Calculated properties

Crystal	Space group	Functional	Remark	Highest zone-center phonon [cm-1]
MgPt8	I4/mmm	EAM (force field)	without LO-TO splitting	373
CdZn4S3Te2	Imm2	Stillinger-Weber (force field)	without LO-TO splitting	436
CaZn2Al2	P4/nmm	PET-OMat-S (machine-learned potential)	without LO-TO splitting	304
Zr4C3P	R-3m	MACE-MPA-0 (machine-learned potential)	without LO-TO splitting	608
Ti2Cu3Si	P63/mmc	r2SCAN meta-GGA	without LO-TO splitting	401
Sn4PSe3	I4/mmm	PET-MAD-S 1.6 (machine-learned potential)	without LO-TO splitting	209
RhNiCu4	P4/mmm	MACE-MPA-0 (machine-learned potential)	without LO-TO splitting	243
MgPb4Se5	C2/m	DFT (PBEsol)	without LO-TO splitting	192
Cs2Cd2SPo2	C2/m	PET-MAD-S 1.6 (machine-learned potential)	without LO-TO splitting	318
LiPoO2Br	P21/m	PET-MAD-S 1.6 (machine-learned potential)	without LO-TO splitting	753
Hf4GaSnN2	P-6m2	DFT (PBEsol)	without LO-TO splitting	540
ScGeTaO6	P42nm	SevenNet-0 (machine-learned potential)	without LO-TO splitting	786
ordered Hf0.6Ti0.4Se2	C2/m	rVV10	without LO-TO splitting	271
Pd4Cu3Al2	P-3m1	EAM (force field)	without LO-TO splitting	259
CoCu5Al	R3m	DFT (PBEsol)	without LO-TO splitting	314
NaIn2I3	Immm	DFT (PBEsol)	without LO-TO splitting	130
SrAu2AgAl2	P-3m1	DFT (PBEsol)	without LO-TO splitting	277
PtPdNi2	R-3m	r2SCAN meta-GGA	without LO-TO splitting	236
Sc3RhCo2	P4/mmm	DFT (PBEsol)	without LO-TO splitting	307
Pb4SnS3Se2	Cm	DFT (PBEsol)	without LO-TO splitting	204
ZnReF6	R-3	SevenNet-l3i5 (machine-learned potential)	without LO-TO splitting	650
Ag2Nb3Se6Te	Amm2	DFT (PBEsol)	without LO-TO splitting	339
FeCoNi3	R3m	PET-OMat-S (machine-learned potential)	without LO-TO splitting	290
Ni5GeS2	I4/mmm	rVV10	without LO-TO splitting	342